First-principles data

InGaZnO4 in P2/m, Zn on In's site, with its cations ordered, in its lowest form at each charge
functional: hybrid DFT (HSE06)
remark: its two charges lie on unlike sites or axes; not checked against measurements
transition level above valence band (0/-1): 0.53 eV
pressure coefficient of the transition level's height above the valence band (0/-1): 0 meV/GPa
pressure coefficient of the transition level's depth below the conduction band (0/-1): 23 meV/GPa

electron-induced heterolytic cleavage AlClBr2 → AlBr2⁺ + Cl⁻ in the gas phase
functional: r2SCAN-D4//ωB97X-D3(BJ)
remark: not checked against measurements
thermochemical threshold energy at 0 K: 8.90 eV

amorphous In-Zn oxide (In:Zn = 1:1), O atom (bonded to 1 In and 3 Zn; 3.67 Å from the defect) at interstitial H (charge -1; as a hydroxyl; nearest metals In at 2.3 Å, In at 2.7 Å, Zn at 2.8 Å, In at 2.8 Å and Zn at 3.0 Å)
functional: DFT (r2SCAN)
remark: such values missed their lab check; a learned potential made the glass; it may ionize in a larger cell; metals trap two of the electrons, and in HSE06 such forms are almost never as stable as charge +1; includes a lasting rearrangement of the glass
quadrupole coupling C_Q of ¹⁷O: -1.79 MHz
field-gradient asymmetry η: 0.60

gas-phase dissociative electron attachment e⁻ + GeMe2(CF3) → GeMe2 + CF3⁻
functional: ωB97M-V//ωB97X-D3(BJ)
remark: not checked against measurements; a structure keeps a stray imaginary mode
thermochemical threshold energy at 0 K: 0.29 eV

diamond cubic Si in Fd-3m, C on Si's site next to interstitial Cr, charge 0, spin 2, about Cs symmetry, nucleus: C with 3 Si at 1.91 to 1.94 Å and 1 Cr at 2.08 Å, part of the defect, 2.08 Å from the atom with the most spin
functional: r2SCAN on HSE06 geometries
remark: rough, as it's sensitive to the k-mesh; in a test radical the isotropic part was over 25% off the all-electron value
isotropic ¹³C hyperfine coupling a: -9.29 MHz
axial ¹³C hyperfine coupling b (A∥ = a + 2b): -2.08 MHz

pair of neutral N and Lu atoms in vacuum, lowest-lying electronic state obtained
functional: scalar-relativistic r2SCAN
highest occupied orbital energy (0.5 Å apart): -3.35 eV
highest occupied orbital energy (0.6 Å apart): -3.41 eV
highest occupied orbital energy (0.7 Å apart): -2.90 eV
highest occupied orbital energy (0.8 Å apart): -3.58 eV
highest occupied orbital energy (0.9 Å apart): -3.46 eV
highest occupied orbital energy (1 Å apart): -3.36 eV

amorphous In-Ga-Zn-O (In:Ga:Zn = 10:1:1), 11 O atoms (those within 4 Å of the defect) at an O vacancy holding one H (charge -1; as H on metal; the missing O was bonded to 3 In; nearest metals In at 2.1 Å, In at 2.1 Å, In at 3.1 Å, In at 3.6 Å and Ga at 3.7 Å)
functional: DFT (r2SCAN)
remark: not checked against measurements; a learned potential made the glass; it may ionize in a larger cell; metals trap two of the electrons, and in HSE06 such forms are almost never as stable as charge +1; includes a lasting rearrangement of the glass; without the cell's charged background, about 0.2 eV higher per unit of positive charge
mean initial-state O 1s binding-energy shift (relative to the same atoms without the defect): -0.07 eV

gaseous CoF(CO)2, name: dicarbonylfluorocobalt
functional: CCSD(T)//ωB97X-D3(BJ)
remark: not checked against measurements
vertical ionization energy: 9.14 eV
vertical electron affinity: 1.42 eV
adiabatic electron affinity: 1.91 eV
anion vertical detachment energy: 2.06 eV